First-principles data

V2RuPt in Pmmm, 1 + 1 superlattice; DFT-LDA; formation enthalpy: -0.34 eV per atom
Cr₂Ga in I4/mmm; PET-OMat-S (machine-learned potential); volume: 12.6 Å3/atom
Cs₂PdBiSb in C2/m, SL with (m, n) = (2, 2); r²SCAN; formation enthalpy: -0.57 eV per atom
LaYAl₂O₆ in P4/mmm, SL with (m, n) = (1, 1); HSE; conduction-band effective mass: 0.46 m0
Pt₂CoNi₂Al₃ in R3m; DFT-LDA; total magnetic moment per atom: 0.16 μB per atom
FrZnAs in P-6m2; GGA-PBEsol; GH: 20.76 GPa; VRH Young's modulus: 51.51 GPa; second-order elastic constant C11: 82.80 GPa; second-order elastic constant C12: 27.20 GPa; second-order elastic constant C13: 9.11 GPa; second-order elastic constant C33: 53.89 GPa
SnGeSi₆ in P222₁, SL with (m, n) = (2, 2); PET-MAD-S 1.6 (machine-learned potential); volume: 22.1 Å3/atom
Mg₂Ga₂S₅, 2D sheet, bilayer, 0° twist, S over deeper-lying S; DFT-LDA; ionization potential: 5.63 eV
HfFeIr₂Co₂Al₂ in P4̄m2; r²SCAN; formation enthalpy: -0.70 eV per atom
HfGeN₂O in I4mm; GGA-PBEsol; volume: 15.2 Å3/atom
Nb5Mn in Cmmm; LDA (VWN); computed band gap Eg: 0.00 eV
Pd₄Ag₂ZnHg in Pmmm, SL with (m, n) = (3, 3); r²SCAN; formation enthalpy: -0.26 eV per atom
HfZrGe₂ in Pmc2₁, SL with (m, n) = (2, 2); SevenNet-l3i5 (machine-learned potential); GH: 43.59 GPa; VRH Young's modulus: 117.3 GPa; maximum zone-centre vibrational frequency of the computational cell: 242.1 cm^-1; νH: 0.345; polycrystalline longitudinal elastic wave velocity vl: 4.487 km/s; vt (polycrystal): 2.180 km/s
D022 niobium trialuminide; PET-MAD-S 1.6 (machine-learned potential); formation enthalpy: -0.47 eV per atom
GaBiS in C2/m; r2SCAN+D3(BJ); formation enthalpy: -0.45 eV per atom
orthorhombic Ga2Se3 in Imm2; r2SCAN+D4; computed band gap Eg: 1.10 eV; vs experimental value: Ga2Se3 (phase not stated): band gap = 1.9 eV
Sc₄Mn₂Fe₂Si₃Ge in Pm, SL with (m, n) = (2, 2); PET-OMat-S (machine-learned potential); GH: 55.02 GPa; VRH Young's modulus: 141.3 GPa; maximum zone-centre vibrational frequency of the computational cell: 374.6 cm^-1; νH: 0.284; polycrystalline longitudinal elastic wave velocity vl: 6.079 km/s; vt (polycrystal): 3.337 km/s
TaNiPt in Amm2, SL with (m, n) = (1, 1); MS2 (remark: doubtful: it includes the strain energy of another functional's geometry); formation enthalpy: -0.48 eV per atom
Ba₂TaNbO₆ in Pmma, SL with (m, n) = (2, 2); r²SCAN; D_calc: 7.764 g/cm^3; mean nearest-neighbor separation: 2.198 Å; lattice parameter a: 5.795 Å; b lattice parameter: 4.105 Å; unit-cell edge length c: 11.59 Å; average bond length from Nb to its 6 closest atoms: 2.063 Å
Nb₂IrPtSi₂ in Pmc2₁, SL with (m, n) = (1, 1); PET-OMat-S (machine-learned potential); GH: 102.6 GPa; VRH Young's modulus: 267.7 GPa; maximum zone-centre vibrational frequency of the computational cell: 417.9 cm^-1; νH: 0.304; polycrystalline longitudinal elastic wave velocity vl: 5.644 km/s; vt (polycrystal): 2.995 km/s
BeHgSiGeAs₄ in I4̄, SL with (m, n) = (3, 3); HSE; volume: 21.8 Å3/atom
Sb₂SSe₂, 2D sheet, bilayer, 180° twist, Se on top of Se; MGGAC; ionization potential: 5.58 eV
CuHg2BS4 in I-4; MACE-MPA-0+D3(BJ) (machine-learned potential); formation enthalpy: -0.32 eV per atom
Ge₂InGaBi₂Se₂ in P3m1, SL with (m, n) = (1, 1); r2SCAN+D3(BJ); volume: 29.2 Å3/atom